{"formula": "HfTa₂Se₆", "sg": "#12", "xc": "rev-vdW-DF2", "E_form [eV/atom]": -0.96}
{"formula": "Sr₂CaP₂(130)", "sg": "#36", "xc": "r2SCAN", "ionisation energy [eV]": 3.23}
{"formula": "Zr₂CS MAX phase", "sg": "#194", "xc": "r2SCAN", "total magnetic moment per atom [μB/atom]": 0.00}
{"formula": "NbCoGe", "sg": "#62", "xc": "PBEsol", "E_form [eV/atom]": -0.55}